{"formula": "Cu3Au-type PaIr3", "case": "-2.4% (001) biaxial strain", "xc": "DFT-PBEsol", "density of states within about 0.2 eV of the Fermi level [states/eV per atom]": 0.470, "mean Fermi velocity [10⁵ m/s]": 6.322, "energy relative to the unstrained cell [meV/atom]": 30.18, "mean in-plane stress, positive in tension [GPa]": -12.77}